Calculated properties

According to HSE06, SrCuF<sub>5</sub> in C2/c, #15 has a calculated bandgap of 3.48 eV.

According to r2SCAN, Rb2BaS2 in P-3m1 has a calculated bandgap of 2.78 eV.

At the r2SCAN+rVV10 level, K<sub>2</sub>PoI<sub>6</sub> in P4<sub>2</sub>/m, #84 shows a calculated bandgap of 2.33 eV.

According to HSE06, RbPbCl3 in Pnma has a calculated bandgap of 4.52 eV.

According to r2SCAN+U, CsFeO in I4/mmm, #139 has a calculated bandgap of 0.95 eV.

At the r2SCAN level, Sr<sub>3</sub>Cd<sub>2</sub>As<sub>4</sub> in C2/m, #12 shows a calculated bandgap of 0.00 eV.

According to r2SCAN, Cu<sub>2</sub>NiO<sub>4</sub> in Pmma, #51 has a calculated bandgap of 0.00 eV.

According to HSE06, PbMnF<sub>6</sub> in R-3m, #166 has a calculated bandgap of 4.54 eV.

At the r2SCAN level, YbAuIn<sub>4</sub> in Cmcm, #63 shows a calculated bandgap of 0.00 eV.

At the HSE06 level, Na<sub>2</sub>SnN<sub>2</sub> in P-3m1, #164 shows a calculated bandgap of 0.00 eV.

According to HSE06, ordered Cs<sub>0.75</sub>Li<sub>0.25</sub>Sn in Cmcm, #63 has a calculated bandgap of 0.56 eV.

At the r2SCAN level, MnCoSi in P4/nmm, #129 shows a calculated bandgap of 0.00 eV.